Formula & System & Theory & Remark & log10(kd/s⁻¹) for desorption at 200 °C & log10(kd/s⁻¹) for desorption at 300 °C & log10(kd/s⁻¹) for desorption at 400 °C \\
\hline
adsorbed N₂ on Mo(111) & - & detailed balance with unit sticking on rev-vdW-DF2 & this method missed its lab check on binding energies & 1.6 & 4.1 & 5.9 \\
Ru(dmpd)2 adsorbed on Ru(10-11) & dmpd: 2,4-dimethylpentadienyl & detailed balance with unit sticking on optB88-vdW//rev-vdW-DF2 & the same calculation in rev-vdW-DF2 missed its lab check on binding energies & 3.7 & 6.1 & 7.7 \\